Computed values

* F at a (11-23)[1-100] STGB in hcp Ru, sitting substitutionally on Ru positions, solute excess counted as 3.63 solute atoms per nm²: r2SCAN (remark: the solute changed the boundary's structure) d<sub>min</sub>(F-Ru) 2.19 angstrom, q<sub>Bader</sub>(F solute) -0.72 e, solute-induced expansion normal to the boundary (relative to the clean boundary) -0.17 angstrom